Calculated properties

At the HSE06 level, tetragonal LiTlCl₄ (I4̄) shows a calculated E_gap of 3.61 eV.
According to r²SCAN, orthorhombic AlTi₂O₅ (Cmcm) has a calculated E_gap of 0.00 eV.
At the r2SCAN+rVV10 level, rhombohedral YBiTe₃ (R3m) shows a calculated E_gap of 1.26 eV.
According to r2SCAN+rVV10, rhombohedral NaNbCl₆ (R3) has a calculated E_gap of 2.61 eV.
At the r²SCAN level, tetragonal CsMg₄Ga₂Ge₂ (P4/mmm) shows a calculated E_gap of 0.00 eV.
According to an optimally tuned hybrid with spin-orbit coupling, trigonal SrPb₂I₆ (P3̄1m) has a calculated E_gap of 3.35 eV.
According to r2SCAN+rVV10, LuHCl2 (R3m) has a calculated E_gap of 4.58 eV.
According to HSE06, trigonal Cu₂SnS₂ (P3̄m1) has a calculated E_gap of 0.61 eV.
According to r²SCAN, Sr10V6O25 (P-6) has a calculated E_gap of 2.53 eV.
According to DD-r2SCANH with spin-orbit coupling, trigonal SrCa₂I₆ (P312) has a calculated E_gap of 5.51 eV.
According to HSE06 with spin-orbit coupling, Ge6HBr5 (P3m1) has a calculated E_gap of 1.07 eV.
At the HSE06 level, BaSr2SiO5 (I4/mcm) shows a calculated E_gap of 5.43 eV.